heavily I-doped In$_2$O$_3$ (Ia-3) with 1.04% substitution on the O sublattice (4.8×10²⁰ cm⁻³), periodic array of neutral dopants, at the undoped r2SCAN lattice, no spin-orbit coupling by r2SCAN (remark: not checked against measurements) → theoretical average energy of the lowest dopant band in the gap above the VB edge 0.07 eV, theoretical impurity band bottom of the lowest in-gap band, above the VBM 0.05 eV, theoretical top of the lowest impurity-derived gap band above E$_v$ 0.090 eV, lowest gap impurity band occupation 100 %, I contribution to the lowest impurity band within the band gap 16 %, projection onto I's neighbours of the lowest-lying in-gap impurity band 3 %
Sn-doped MgZnO$_2$ (Pmc2₁), 12.5% Sn_Mg, 2.6×10²¹ cm⁻³, ordered alloy, periodic array of neutral dopants, at the undoped r2SCAN lattice, no spin-orbit coupling by TASK on r2SCAN geometries (remark: not checked against measurements; the host is distorted throughout the cell) → theoretical average energy of the lowest dopant band in the gap above the VB edge 0.17 eV, theoretical impurity band bottom of the lowest in-gap band, above the VBM 0.08 eV, theoretical top of the lowest impurity-derived gap band above E$_v$ 0.26 eV, lowest gap impurity band occupation 100 %, Sn contribution to the lowest impurity band within the band gap 0.0 %, projection onto Sn's neighbours of the lowest-lying in-gap impurity band 22 %
MgZnO2 (Pmc21) with Hf on 12.5% of the Mg sites (2.6×10²¹ cm⁻³), ordered alloy, periodic array of neutral dopants, at the undoped r2SCAN lattice, site symmetry m, no spin-orbit coupling by TASK on r2SCAN geometries (remark: not checked against measurements; the host is distorted throughout the cell) → theoretical average energy of the lowest dopant band in the gap above the VB edge 0.12 eV, theoretical impurity band bottom of the lowest in-gap band, above the VBM 0.05 eV, theoretical top of the lowest impurity-derived gap band above E$_v$ 0.19 eV, lowest gap impurity band occupation 100 %, Hf contribution to the lowest impurity band within the band gap 0.0 %, projection onto Hf's neighbours of the lowest-lying in-gap impurity band 3 %
diamond (Fd-3m) with In on 3.12% of the C sites (5.5×10²¹ cm⁻³), periodic array of neutral dopants, at the undoped r2SCAN lattice, no spin-orbit coupling by LAK on r2SCAN geometries (remark: not checked against measurements; its carriers are neither clearly free nor bound; the valence band edge is ill-defined) → theoretical average energy of the lowest dopant band in the gap above the VB edge 0.38 eV, theoretical impurity band bottom of the lowest in-gap band, above the VBM 0.12 eV, theoretical top of the lowest impurity-derived gap band above E$_v$ 1.60 eV, lowest gap impurity band occupation 97 %, In contribution to the lowest impurity band within the band gap 29 %, projection onto In's neighbours of the lowest-lying in-gap impurity band 39 %